Task: estimate the r2SCAN meta-GGA result for the (210) face of Cd3MgSe4 in P-43m, no. 215.
Answer: surface energy 0.49 J/m2

Task: estimate the r2SCAN meta-GGA result for CsCl-type GdAl in Pm-3m.
Answer: bulk modulus 62 GPa

Task: estimate the r2SCAN+rVV10 result for Li2CuSn in F-43m.
Answer: net magnetic moment 0.00 μB/atom

Q: What does r2SCAN+rVV10 give for the (010) face of Ge2ThW in Pnma, no. 62?
A: The work function is 3.82 eV.

Q: What does r2SCAN meta-GGA give for the (110) face of rutile iridium(IV) oxide?
A: The work function is 6.02 eV.

Task: estimate the r2SCAN+rVV10 result for AuGeSc in P63mc, no. 186.
Answer: bulk modulus 117 GPa

Q: What does BEEF-vdW, on RPBE's structures give for the (111) surface of MnNi7 in Fm-3m?
A: The adsorption energy of O by BEEF-vdW is -0.19 eV.

Q: What does r2SCAN meta-GGA give for Zr4O in R-3?
A: The density is 6.61 g/cm³, the energy above competing phases is 0 meV/atom, the cohesive energy is 6.34 eV/atom and the states at Fermi level is 0.34 per eV per atom.